Computed values

At the r2SCAN+rVV10 level, a film of Au(100) [Fm3̄m] on RbN₃(112) [I4/mcm] (remark: this method failed a lab check: work of separation) shows a work of separation of 0.495 J m-2.
According to r2SCAN+rVV10, a film of Ca₃VN₃(100) [Cmcm] on HfO₂(100) [P4₂/nmc], lattice match 2 has a work of separation of 1.39 J m-2, a shortest interatomic distance across the interface of 2.08 Å and a potential step due to the interface dipole of -1.07 eV.
According to r2SCAN+rVV10 with HSE06 band edges, a film of PtCoO₂(011̄2) [R3̄m] on Bi₂O₂Se(101) [I4/mmm] (remark: this method failed a lab check: a barrier's change between two metals on one substrate) has a Φ_Bn of 0.143 eV and a Φ_Bp of 0.805 eV.
According to r2SCAN+rVV10, a film of SrTe(100) [Fm3̄m] on SiO₂(101̄1) [P3₂21], lattice match 2 has a shortest interatomic distance across the interface of 2.35 Å.
At the r2SCAN+rVV10 with HSE06 band edges level, the BiOI/InSe vdW heterojunction shows a conduction-band offset (BiOI minus InSe) of -0.767 eV.
At the r2SCAN+rVV10 with HSE06 band edges level, the PbSe(100) [Fm3̄m]/KCl(100) [Fm3̄m] heterojunction shows a valence-band offset (PbSe minus KCl) of 3.38 eV and a conduction-band offset (PbSe minus KCl) of -2.90 eV.
According to r2SCAN+rVV10, a film of Ir₂Si(001) [Pnma] on NbAs₂(001) [C2/m] has a shortest interatomic distance across the interface of 2.41 Å and a contact potential difference V_CPD of 1.03 eV.
According to r2SCAN+rVV10 with HSE06 band edges, Fm-3m Au(100) on Fd-3m MgAl2O4(100), fit 3 (remark: this method failed a lab check: a barrier's change between two metals on one substrate) has a Φ_Bn of 3.38 eV and a Φ_Bp of 3.89 eV.